Calculated properties

Compound  System  Method  Remark  Result
V_O+NH near the interface of amorphous HfO2 on amorphous InGaZn4O7  d_int = 0.2 Å (in a-HfO2, from interface #1)  r2SCAN  one site in one model; the glass itself may hold the carrier; the passivant doesn't stay bonded at the defect; the defect moves or rebonds away from this site; a nearby site is lower; a lower state of another sort isn't counted; includes a wider rearrangement of the stack; the same calculation in HSE06 missed its lab check  ε(+5/+4) − E_VBM, a-InGaZn4O7 0.26 eV
O interstitial near the amorphous Al2O3/amorphous InGaZn4O7 interface  d = 4.4 Å from interface 1 into a-Al2O3, bonding: 3 Al (q = +2), 4 Al (q = -2)  HISS  one site in one model; the glass itself may hold the carrier; includes a wider rearrangement of the stack; the defect moves or rebonds away from this site; not converged with the cell's size; its depth differs with its charge; the same calculation in HSE06 missed its lab check  ε(+2/+1) − E_VBM, a-InGaZn4O7 0.85 eV